Calculated properties

| crystal | symmetry | method | extinction coefficient κ of the film at a wavelength of 365 nm | Re(ñ) of the film at 365 nm |
|---|---|---|---|---|
| beta-MoGe2 | I4/mmm | r2SCAN, with independent particles | 3.62 | 3.58 |